Calculated properties

1. beta-Si3N4 in P63/m, P at the Si position, 1E20 defects/cm3 of charge -1, P shifted off its lattice site (interstitial-like, adjacent vacancy), no phonon scattering by carriers, direction-averaged: PBEsol (partly with r2SCAN force constants) + T-matrix and Boltzmann transport (remark: the same calculation in r2SCAN missed its lab check on dopants that give free carriers; the defect's scattering is probably a little low; this method makes the pure crystal's conductivity far too high) lattice thermal conductivity at 300 K (with only the defect's force-constant change) 93.1 W/(m K)
2. 3C-SiC, Pt at the C position, charge state q = 0: HSE06 (partly with r2SCAN force constants) + T-matrix and Boltzmann transport (remark: the same calculation in r2SCAN missed its lab check; rough, as it's largely extrapolated to long waves; from a small supercell, whose images affect the defect strongly) lattice thermal conductivity at 300 K (1e21 defects/cm³) 38.3 W/(m K)